First-principles data

* PdIn (space group Pm-3m): r²SCAN, harmonic lowest optical phonon at Γ (negative if imaginary) by r2SCAN 139 cm⁻¹, highest phonon at Γ without the LO shift by r2SCAN 139 cm⁻¹, lowest phonon among the waves that double the cell (negative if imaginary) by r2SCAN 51 cm⁻¹, most imaginary phonon (negative, or 0 if there is none) by r2SCAN 0 cm⁻¹, top of the phonon spectrum by r2SCAN 169 cm⁻¹, mean phonon frequency by r2SCAN 103 cm⁻¹
* pyrite-type ZnSe<sub>2</sub>: r²SCAN+rVV10, harmonic lowest optical phonon at Γ (negative if imaginary) by r2SCAN 60 cm⁻¹, highest phonon at Γ without the LO shift by r2SCAN 275 cm⁻¹, lowest phonon among the waves that double the cell (negative if imaginary) by r2SCAN 54 cm⁻¹, most imaginary phonon (negative, or 0 if there is none) by r2SCAN 0 cm⁻¹, top of the phonon spectrum by r2SCAN 275 cm⁻¹, mean phonon frequency by r2SCAN 137 cm⁻¹
* Ag2P2O7 (space group C2/m): harmonic phonons (r²SCAN, with PBEsol+U's Born charges) lowest optical phonon at Γ (negative if imaginary) by r2SCAN 71 cm⁻¹, highest phonon at Γ without the LO shift by r2SCAN 1097 cm⁻¹, lowest phonon among the waves that double the cell (negative if imaginary) by r2SCAN -53 cm⁻¹, most imaginary phonon (negative, or 0 if there is none) by r2SCAN -53 cm⁻¹, top of the phonon spectrum by r2SCAN 1146 cm⁻¹
* La<sub>3</sub>AgGeS<sub>7</sub> (space group P6<sub>3</sub>), element: Ag: r²SCAN, harmonic lowest optical phonon at Γ (negative if imaginary) by r2SCAN 35 cm⁻¹, highest phonon at Γ without the LO shift by r2SCAN 419 cm⁻¹, lowest phonon among the waves that double the cell (negative if imaginary) by r2SCAN 30 cm⁻¹, most imaginary phonon (negative, or 0 if there is none) by r2SCAN 0 cm⁻¹, top of the phonon spectrum by r2SCAN 430 cm⁻¹, mean phonon frequency by r2SCAN 187 cm⁻¹
* Mg<sub>3</sub>Ni<sub>4</sub>Si<sub>4</sub>N<sub>3</sub> (space group I4/mmm): r²SCAN, harmonic lowest optical phonon at Γ (negative if imaginary) by r2SCAN 72 cm⁻¹, highest phonon at Γ without the LO shift by r2SCAN 1011 cm⁻¹, lowest phonon among the waves that double the cell (negative if imaginary) by r2SCAN -87 cm⁻¹, most imaginary phonon (negative, or 0 if there is none) by r2SCAN -87 cm⁻¹, top of the phonon spectrum by r2SCAN 1012 cm⁻¹
* SrMg<sub>2</sub>Bi<sub>2</sub> (space group P-3m1): r²SCAN, harmonic lowest optical phonon at Γ (negative if imaginary) by r2SCAN 56 cm⁻¹, highest phonon at Γ without the LO shift by r2SCAN 233 cm⁻¹, lowest phonon among the waves that double the cell (negative if imaginary) by r2SCAN 38 cm⁻¹, most imaginary phonon (negative, or 0 if there is none) by r2SCAN 0 cm⁻¹, top of the phonon spectrum by r2SCAN 263 cm⁻¹, mean phonon frequency by r2SCAN 129 cm⁻¹
* AcNi2 (space group Fd-3m): r²SCAN, harmonic lowest optical phonon at Γ (negative if imaginary) by r2SCAN 86 cm⁻¹, highest phonon at Γ without the LO shift by r2SCAN 160 cm⁻¹, lowest phonon among the waves that double the cell (negative if imaginary) by r2SCAN 29 cm⁻¹, most imaginary phonon (negative, or 0 if there is none) by r2SCAN 0 cm⁻¹, top of the phonon spectrum by r2SCAN 160 cm⁻¹, mean phonon frequency by r2SCAN 116 cm⁻¹
* Sr3Nb2O8 (space group R-3m): r²SCAN, harmonic lowest optical phonon at Γ (negative if imaginary) by r2SCAN -103 cm⁻¹, highest phonon at Γ without the LO shift by r2SCAN 880 cm⁻¹, lowest phonon among the waves that double the cell (negative if imaginary) by r2SCAN -104 cm⁻¹, most imaginary phonon (negative, or 0 if there is none) by r2SCAN -104 cm⁻¹, top of the phonon spectrum by r2SCAN 910 cm⁻¹